First-principles data

When SnPbCa$_2$O$_6$ (space group P2$_1$/c) is calculated with AM05, the directional harmonic mean hole mass ⟨1/m$_h$*⟩⁻¹ is 4.195 m_e. We ran HSE06 hybrid DFT on BaHBr$_2$ (space group P2/m) and found that its theoretical widest DOS gap near the Fermi level E$_F$ is 5.789 eV and its theoretical energy of the lowest unoccupied state relative to the highest occupied state is 5.789 eV. We ran TM on Pd at the Ni position ($\mathrm{Pd_{Ni}}$) in NiIr$_3$ (space group P4/mmm) (1 in 8) and found that its average DOS within approximately ±0.4 eV of the Fermi level is 1.129 states/eV per atom. We ran mBEEF on a neutral vacancy on the Ba sublattice ($\mathrm{V_{Ba}}$) in AuBa$_2$O$_2$Cl (space group R$\bar{3}$m) (42-atom cell, from the pure elements) (remark: doubtful: it includes the strain energy of another functional's geometry) and found that its defect formation enthalpy ΔH$_f$ is 7.5 eV. We ran r2SCAN+D3(BJ) on Hg$_2$MgSe$_3$ (space group Imm2) and found that its mean atomic volume is 28 Å3/atom. We ran r2SCAN+SOC on a TlPrTe$_2$(11$\bar{2}$0) slab (space group R$\bar{3}$m) (4.5 Å film) and found that its ionization potential is 5.0 eV. When a PbSe(10$\bar{1}$0) slab (space group P6$_3$/mmc) (14.6 Å film) is calculated with optB86b-vdW (remark: doubtful: it includes the strain energy of another functional's geometry), the surface formation energy is 0.5 J m⁻². We ran DFT (PBEsol) on As at the Li position ($\mathrm{As_{Li}}$) in ferroelectric TaLiO$_3$ (space group R3c) (1 in 8) and found that its ΔE$_{sub}$ is 5.9 eV. When vanadium at the Te position in PbGeTeO$_6$ (space group P312) (1 in 6) is calculated with DFT (PBEsol), the theoretical widest DOS gap near the Fermi level E$_F$ is 1.344 eV and the theoretical energy of the lowest unoccupied state relative to the highest occupied state is 0.000 eV. We ran r2SCAN meta-GGA on Ba6Sn3AlIn2 (space group Cm) and found that its heat of formation is -0.5 eV/atom. We ran N12-SX on AgLuCs$_2$F$_6$ (space group Fm$\bar{3}$m) and found that its theoretical lowest direct bandgap is 5.170 eV. When a GaAuMg$_2$Sr(100) slab (space group I4mm) (4.4 Å film) is calculated with HSE06 hybrid DFT, the theoretical bandgap is 0.0 eV. We ran HSE06 hybrid DFT on an Al$_5$Ti$_2$(100) slab (space group C2/m) (5.7 Å film) (remark: doubtful: it includes the strain energy of another functional's geometry) and found that its surface formation energy is 2.0 J m⁻². We ran DFT (PBEsol) on neutral antisite Al on the Y sublattice ($\mathrm{Al_{Y}}$) in AlSc$_2$YN$_4$ (space group R$\bar{3}$m) (32-atom cell) and found that its theoretical widest DOS gap near the Fermi level E$_F$ is 0.294 eV and its theoretical energy of the lowest unoccupied state relative to the highest occupied state is 0.294 eV. When AuCuRbCsCl$_6$ (space group I$\bar{4}$m2) is calculated with r2SCAN meta-GGA, the heat of formation is -1.3 eV/atom. We ran PET-OMAD-S (machine-learned potential) on Al on a lattice site ($\mathrm{Al_{Cr}}$) (12-fold site) in delta-Cr (1 in 32) and found that its ΔE$_{sub}$ is -0.3 eV. We ran HSE03 on delta-TiN and found that its average DOS within approximately ±0.4 eV of the Fermi level is 0.342 states/eV per atom. When B substituting for Zn in orthorhombic ZnSiN2 (space group Pna21) (1 in 8) is calculated with GAM (remark: doubtful: it includes the strain energy of another functional's geometry), the ΔE$_{sub}$ is 3.7 eV. We ran HSE06 hybrid DFT on a (110) film of MgNi2Ga (about 8 Å thick) and found that its vacuum work function is 4.2 eV. We ran rev-vdW-DF2 on Al$_5$Mo (space group P6$_3$22) and found that its average DOS within approximately ±0.4 eV of the Fermi level is 0.200 states/eV per atom. We ran HSE06 hybrid DFT on Nb at the vanadium position ($\mathrm{Nb_{V}}$) (site 3 of 3) in V$_{10}$Si$_6$C (space group P$\bar{3}$1m) (1 in 20) and found that its average DOS within approximately ±0.4 eV of the Fermi level is 0.474 states/eV per atom. When the (100) surface of Mg5STe4 (space group I-4m2) (9.0 Å film) is calculated with mBEEF (remark: doubtful: the cells may differ in a second way, such as a distortion that only some of them made, so their differences needn't come from the stated change), the ionization potential is 6.2 eV. When a sheet of TiCrCl6 is calculated with HSEsol, the conduction band minimum below the vacuum level is 4.5 eV. We ran BEEF-vdW on a NbTiCN(110) slab (space group I4$_1$md) (6.1 Å film) (remark: doubtful: it includes the strain energy of another functional's geometry) and found that its surface formation energy is 2.9 J m⁻². We ran OFR2 on neutral interstitial Pd ($\mathrm{Pd_{i}}$) in Pd$_2$LuSi$_2$ (space group I4/mmm) (25-atom cell, from the pure elements) (remark: doubtful: it includes the strain energy of another functional's geometry) and found that its defect formation enthalpy ΔH$_f$ is 1.2 eV. We ran HISS on neutral antisite Au on the Pd sublattice ($\mathrm{Au_{Pd}}$) in AuPdO$_2$ (space group P6$_3$/mmc) (32-atom cell) (remark: doubtful: the cells may be in different spin or electronic states, so their differences needn't come from the stated change) and found that its average DOS within approximately ±0.4 eV of the Fermi level is 0.338 states/eV per atom. We ran optPBE-vdW on Ga$_9$In$_2$Zn$_{10}$Cu$_3$La$_6$ (space group P2) (close pair) (remark: doubtful: the average over energy may be far from the value at the Fermi level itself, and can even change the other way) and found that its average DOS within approximately ±0.4 eV of the Fermi level is 0.407 states/eV per atom. We ran MS2 on a sheet of LiO2Cl and found that its conduction band minimum below the vacuum level is 1.1 eV. We ran HSE06 hybrid DFT on a NiSr$_2$H$_5$(100) slab (space group I4mm) (10.3 Å film) and found that its average DOS within approximately ±0.2 eV of the Fermi level is 0.310 states/eV per atom. We ran HSE06 hybrid DFT on AlTi (space group Pmma) and found that its average DOS within approximately ±0.2 eV of the Fermi level is 0.700 states/eV per atom. We ran DFT (PBEsol) on La3GaO (space group P4/mmm) and found that its lowest zone-center optical phonon frequency (negative if imaginary) is 76.30 cm^-1. We ran DFT (PBEsol) on Co$_2$La (space group Fd$\bar{3}$m) (remark: doubtful) and found that its spin polarisation in the vicinity of the Fermi level is -17.97 %.